Calculated properties

With r2SCAN+rVV10//rev-vdW-DF2, we obtain for MoO2F2 adsorbed on Mo(110) (remark: the same calculation in rev-vdW-DF2 missed its lab check) an adsorption energy (negative if bound) of -4.54 eV and a formation energy (against Mo(s), HF(g), H2O(g) and H2(g)) of -4.78 eV.
Calculations on SiH4 on amorphous SiO2 with 2.1 trimethylsiloxy (OSiMe3) and 2.1 OH groups per nm² (coverage 0.69 per nm², intact) with rev-vdW-DF2//r2SCAN+rVV10 (remark: not checked against measurements; distant slab atoms move, so it may depend on the cell's size; one small patch, and a learned potential made the glass; the surface is metastable, as it has a lower form) yield an adsorption energy (negative if bound) of -0.27 eV.